{"formula": "melt-quenched amorphous (HfO2)0.431(Ta2O5)0.198(SiO2)0.371", "xc": "r2SCAN+rVV10", "remark": "a learned potential made the glass", "harmonic vibrational heat capacity per unit mass at 100 K [J/g·K]": 0.139, "harmonic vibrational heat capacity per unit mass at 150 K [J/g·K]": 0.205, "harmonic vibrational heat capacity per unit mass at 200 K [J/g·K]": 0.257, "harmonic vibrational heat capacity per unit mass at 250 K [J/g·K]": 0.298, "harmonic vibrational heat capacity per unit mass at 300 K [J/g·K]": 0.330, "harmonic vibrational heat capacity per unit mass at 400 K [J/g·K]": 0.375}
{"formula": "amorphous Sb28Se72", "xc": "r2SCAN+rVV10", "remark": "a learned potential made the glass; its conductivities tend to be high", "κ_min (Cahill-Pohl, 300 K) [W/(m·K)]": 0.26, "Cahill minimum lattice thermal conductivity κ_min at high temperature [W/(m·K)]": 0.26, "longitudinal speed of sound [km s⁻¹]": 2.22, "transverse sound velocity [km s⁻¹]": 1.18}